Simulation summary

[PBEsol] monoclinic Fe2Al3Ga [C2], -0.5% isotropic strain within the (001) plane (remark: without LO-TO splitting): top optical phonon = 487 cm-1
[r²SCAN] rhombohedral CaGa2Sb2O7 [R32]: calculated band gap = 3.56 eV